First-principles data

* orthorhombic CN3Ti4 [Pmmm], biaxially strained by -1% in the (010) plane: DFT (LDA) electronic DOS in a window of about ±0.2 eV centered on the Fermi energy 0.372 states/eV per atom, E_strain 4.492 meV per atom, ⟨σ_∥⟩ (tension positive) -7.375 GPa
* orthorhombic AgCoCu2 [Pmm2], ε = +1.6% along [001], all other strain components zero: DFT (LDA) electronic DOS in a window of about ±0.2 eV centered on the Fermi energy 0.897 states/eV per atom, mean carrier speed at the Fermi energy 2.902 10⁵ m/s, spin polarization near the Fermi level -60.60 %, largest single-site spin moment (m_max) 1.460 μB
* orthorhombic CoNiPdSi6 [Imm2], [010] axis strained uniaxially by +1.6%: PBEsol+SOC electronic DOS in a window of about ±0.2 eV centered on the Fermi energy 0.179 states/eV per atom
* hexagonal GaSn [P6_3/mmc]: DFT-PBE electronic DOS in a window of about ±0.2 eV centered on the Fermi energy 0.440 states/eV per atom, mean carrier speed at the Fermi energy 10.76 10⁵ m/s
* hexagonal C2NbTa [P-6m2], [11-20] axis strained uniaxially by +3%: DFT-r2SCAN electronic DOS in a window of about ±0.2 eV centered on the Fermi energy 0.416 states/eV per atom, mean carrier speed at the Fermi energy 6.329 10⁵ m/s
* orthorhombic AgAl4Cu2Ni [Pmmm]: DFT-PBEsol electronic DOS in a window of about ±0.2 eV centered on the Fermi energy 0.238 states/eV per atom
* orthorhombic BN2Sb [Pmmn]: DFT (LDA) electronic DOS in a window of about ±0.2 eV centered on the Fermi energy 0.258 states/eV per atom
* orthorhombic NbSi6W2 [C222], ε = +3% along [100], all other strain components zero: DFT-r2SCAN electronic DOS in a window of about ±0.2 eV centered on the Fermi energy 0.240 states/eV per atom, E_strain 14.99 meV per atom, uniaxial stress (tension positive) 11.14 GPa
* cubic GeSb [Pm-3m]: DFT-PBEsol electronic DOS in a window of about ±0.2 eV centered on the Fermi energy 0.519 states/eV per atom, mean carrier speed at the Fermi energy 14.53 10⁵ m/s
* HfZrMo4 [F-43m]: WC electronic DOS in a window of about ±0.2 eV centered on the Fermi energy 0.541 states/eV per atom
* CuScZr2 [Pmm2], at 6 GPa: vdW-DF-C09 electronic DOS in a window of about ±0.2 eV centered on the Fermi energy 1.304 states/eV per atom
* FeSe, sheet: PW91+SOC (remark: doubtful) electronic DOS in a window of about ±0.2 eV centered on the Fermi energy 0.699 states/eV per atom
* hcp Ru [P63/mmc], +2.25% biaxial strain in the (0001) plane: DFT-PBEsol electronic DOS in a window of about ±0.2 eV centered on the Fermi energy 0.793 states/eV per atom, mean carrier speed at the Fermi energy 6.718 10⁵ m/s, E_strain 26.00 meV per atom, ⟨σ_∥⟩ (tension positive) 13.99 GPa
* tetragonal Al2As3NSc2 [I4/mmm]: DFT-r2SCAN electronic DOS in a window of about ±0.2 eV centered on the Fermi energy 0.112 states/eV per atom
* orthorhombic LaLiP2Pb [Pmmm]: DFT-PBEsol electronic DOS in a window of about ±0.2 eV centered on the Fermi energy 0.283 states/eV per atom
* trigonal Bi2GaIn [P3m1]: DFT (LDA) electronic DOS in a window of about ±0.2 eV centered on the Fermi energy 0.108 states/eV per atom